Calculated properties

An O atom (bonded to 3 Ga; 2.50 Å from the defect) at interstitial H (charge -1; as H on metal; nearest metals Ga at 1.6 Å, Ga at 2.3 Å, Ga at 2.6 Å, Ga at 3.0 Å and Ga at 3.2 Å) in Ga-Zn-O in the amorphous phase (Ga:Zn at. ratio 5:1) was studied in LAK on r2SCAN geometries (remark: such values missed their lab check; a learned potential made the glass; usually not the lowest form at this charge), where its NQCC C_Q for ¹⁷O equals 5.69 MHz.